Calculated properties

At the r²SCAN level, tetragonal Cd2MgBeTe4 [P-42m] shows an energy of formation of -0.63 eV per atom.
At the rMS-RPBEl level, orthorhombic AlGa4N4As [Imm2] shows an energy of formation of -0.33 eV per atom.
At the r²SCAN+rVV10 level, cubic CuCo7 [Fm-3m] shows an energy of formation of 0.05 eV per atom.
According to r²SCAN+SOC, tetragonal Bi4Zr4Ag3Zn [I4mm] has an energy of formation of -0.19 eV per atom.
According to HSE, tetragonal NiMgO2 [I41/amd] (remark: not the ground state) has an energy of formation of -2.14 eV per atom.
According to LAK, tetragonal GaHg2AgO4 [I-42m] (remark: doubtful: it includes the strain energy of another functional's geometry) has an energy of formation of -0.81 eV per atom.
According to PET-OMAD-S+D3(BJ) (machine-learned potential), rhombohedral Ga7P2As3Sb2 [R3m] has an energy of formation of -0.20 eV per atom.
According to GGA-PBEsol, cubic PdCs2H6 [Fm-3m] has an energy of formation of -0.29 eV per atom.
At the LDA level, tetragonal YLa2Mg [P4mm] shows an energy of formation of -0.04 eV per atom.
At the GGA-PBEsol level, monoclinic Zr3MgSr2N6 [C2/m] shows an energy of formation of -1.44 eV per atom.
According to HSE, cubic GaAlTi6C2 [Fm-3m] (remark: doubtful: it includes the strain energy of another functional's geometry) has an energy of formation of -0.70 eV per atom.
According to rVV10, monoclinic GaIn3Te2S2 [Cm] has an energy of formation of -0.43 eV per atom.